hexagonal La₂O₃(0001) + 1.7 HBr/nm² (adsorbed on the bare surface), 1.20 nm² cell by HSE06//r2SCAN+rVV10 => shift of the vacuum level from the unmodified surface (against the potential deep in the slab) 0.57 eV
cubic W in Im3̄m, cubic, molybdenum impurity atom on the (110) facet, unreconstructed, with the step along [1-11], on the vicinal (5 4 -1) surface with terraces 11.6 Å wide, one Mo per 8.2 Å of step, with Mo in place of a top-layer W atom in the terrace's middle by PBEsol (remark: converged only to about 0.04 eV) => change in the work function from the clean surface's -0.02 eV